At the r2SCAN level, the rubidium barium zinc oxide Rb2BaZn2O4 (space group C2/m) shows a principal component of the electric field gradient at the rubidium site of 8.86 ×10²¹ V/m², a (V_xx − V_yy)/V_zz at the Rb site of 0.73, a size of the Rb NMR quadrupolar coupling C_Q of 28.6 MHz, a maximum rubidium nuclear quadrupole resonance (NQR) frequency of 15.5 MHz, a principal component of the electric field gradient at the barium site of 20.9 ×10²¹ V/m² and a (V_xx − V_yy)/V_zz at the Ba site of 0.97.

At the r²SCAN+rVV10 level, the calcium lead iodide CaPbI4 (space group C2/m) shows a principal component of the electric field gradient at the calcium site of 0.175 ×10²¹ V/m², a (V_xx − V_yy)/V_zz at the Ca site of 0.34, a size of the Ca NMR quadrupolar coupling C_Q of 0.173 MHz, a maximum calcium nuclear quadrupole resonance (NQR) frequency of 0.037 MHz, a principal component of the electric field gradient at the lead site of 2.00 ×10²¹ V/m² and a (V_xx − V_yy)/V_zz at the Pb site of 0.17.

At the r²SCAN+U level, the magnesium chromium americium oxide MgCr3Am4O12 (space group P-1) shows a principal component of the electric field gradient at the magnesium site of -0.64 ×10²¹ V/m², a (V_xx − V_yy)/V_zz at the Mg site of 0.39, a size of the Mg NMR quadrupolar coupling C_Q of 3.10 MHz and a maximum magnesium nuclear quadrupole resonance (NQR) frequency of 0.904 MHz.

At the r²SCAN+rVV10 level, CsKAsP2 (space group Fmmm) shows a principal component of the electric field gradient at the phosphorus site of 6.80 ×10²¹ V/m² and a (V_xx − V_yy)/V_zz at the P site of 0.97.